Calculations on a (114)-oriented D022 TaPd3 surface with DFT-LDA yield a WF of 4.9 eV.
With r²SCAN+rVV10, we obtain for the (311) surface of Sc2OsZn intermetallic (space group Fm-3m, cubic) a WF of 3.6 eV.
With r2SCAN meta-GGA, we obtain for the (210) surface of TiIrSi (titanium iridium silicide) (space group Pnma, orthorhombic) a WF of 4.7 eV.
With r2SCAN meta-GGA, we obtain for the (10-10) surface of La3IrCd3 (space group R-3) a WF of 2.9 eV.
With r2SCAN meta-GGA, we obtain for a (120)-oriented orthorhombic CaVO3 surface (space group Pnma, orthorhombic) a WF of 4.1 eV.
With r2SCAN meta-GGA, we obtain for the (103) surface of Re2Al (space group I4/mmm) a WF of 5.1 eV.
Calculations on the (001) surface of Li2Mg6Al intermetallic (space group Fmmm, orthorhombic) with r2SCAN meta-GGA yield a WF of 3.9 eV.
Calculations on the (10-14) surface of Dy2SeS (space group R-3m) with r2SCAN meta-GGA yield a WF of 2.4 eV.
Calculations on the (201) surface of ScIrGe (scandium iridium germanide) (space group Pnma, orthorhombic) with r2SCAN meta-GGA yield a WF of 4.0 eV.
With r2SCAN meta-GGA, we obtain for a (101)-oriented Ru2SiB2 surface (space group I4/mmm, tetragonal) a WF of 4.9 eV.
Calculations on the (100) surface of half-Heusler MgPdSb (space group F-43m) with r2SCAN meta-GGA yield a WF of 4.3 eV.
Calculations on the (10-10) surface of AuSb (gold antimonide) (space group P6_3/mmc, hexagonal) with r²SCAN+rVV10 yield a WF of 4.5 eV.
With r2SCAN meta-GGA, we obtain for the (015) surface of Ta2VB4 (tantalum vanadium boride) (space group Immm, orthorhombic) a WF of 4.8 eV.
Calculations on the (112) surface of ZrCo2B2 (space group I4/mmm) (no spin) with r2SCAN meta-GGA yield a WF of 4.6 eV.
Calculations on the (011) surface of Pt3Ge2 (space group Pnma) with r2SCAN meta-GGA yield a WF of 4.9 eV.
With r²SCAN+rVV10, we obtain for the (211) surface of LiPdIn4 intermetallic (space group I4/mcm, tetragonal) a WF of 3.8 eV.
Calculations on the (001) surface of Li3Cu2O4 (space group C2/m) with r2SCAN meta-GGA yield a WF of 3.9 eV.
Calculations on a (211)-oriented β1-Ni3Si surface (ISPIN = 1) with r2SCAN meta-GGA yield a WF of 4.8 eV.
With r2SCAN meta-GGA, we obtain for a (331)-oriented full-Heusler Co2CrAl surface a WF of 4.3 eV.
With r2SCAN meta-GGA, we obtain for the (10-12) surface of W9C4 (tungsten carbide) (space group R32, rhombohedral) a WF of 4.3 eV.
Calculations on the (211) surface of Pr2Pd2Ag intermetallic (space group P4/mbm, tetragonal) with r2SCAN meta-GGA yield a WF of 3.1 eV.
With r2SCAN meta-GGA, we obtain for the (310) surface of Li2Au4In3 intermetallic (space group C2/m, monoclinic) a WF of 4.1 eV.
With r2SCAN meta-GGA, we obtain for the (111) surface of CrCoPt2 intermetallic (space group P4/mmm, tetragonal) a WF of 4.9 eV.
Calculations on a (001)-oriented 1T'-TaTe2 surface with r²SCAN+rVV10 yield a WF of 4.9 eV.